| formula | symmetry | system | method | result |
|---|---|---|---|---|
| Ru2GeSi | P21 | -2% biaxial strain parallel to (001) | SevenNet-l3i5+D3(BJ) (machine-learned potential) | strain energy 4.813 meV/atom; average in-plane stress (tensile positive) -3.062 GPa |
| ZrS2 | - | two-dimensional structure, in-plane strain: +2%, biaxial | MACE-MPA-0 (machine-learned potential) | strain energy 7.968 meV/atom; mean in-plane stress (σxx + σyy)/2 (negative in compression) 1.539 N/m |